DFT results

Task: estimate the SevenNet-l3i5+D3(BJ) (machine-learned potential) result for HfZrO4 (hafnium zirconate) in Pc.
Answer: ΔHf -3.50 eV/atom

Task: estimate the LDA result for the Co-Ni-Cu compound Co4Ni3Cu5 in Pmm2 (remark: doubtful: it includes the strain energy of another functional's geometry).
Answer: ΔHf 0.13 eV/atom

Task: estimate the PET-MAD-S 1.6+D3(BJ) (machine-learned potential) result for Ge3Hf3N8 in C2.
Answer: ΔHf -0.96 eV/atom

Q: What does r²SCAN give for hafnium titanium sulfide (HfTiS4) in Pc?
A: The ΔHf is -1.53 eV/atom.

Q: What does PET-MAD-S 1.6 (machine-learned potential) give for SrTa3C6 in R3m?
A: The ΔHf is -0.02 eV/atom.

Q: What does LDA give for a sheet of CuSnO2 in P4mm (1 layer)?
A: The ΔHf is -0.87 eV/atom.

Q: What does MACE-MPA-0 (machine-learned potential) give for zinc-blende FeN in F-43m?
A: The ΔHf is -0.03 eV/atom.

Task: estimate the PBE result for CaSeO3 (calcium selenite) in Pnma.
Answer: ΔHf -1.89 eV/atom

Task: estimate the PBE result for RuCoNi2Si8 in R-3m.
Answer: ΔHf -0.39 eV/atom

Q: What does PBE give for GeSnSi4N8 in Pm?
A: The ΔHf is -0.56 eV/atom.

Q: What does LDA give for aluminum indium gallium arsenide (Al5In3Ga2As10) in Pm?
A: The ΔHf is -0.35 eV/atom.

Q: What does SevenNet-l3i5 (machine-learned potential) give for the Fe-Ni compound Fe3Ni4 in R3m?
A: The ΔHf is 0.02 eV/atom.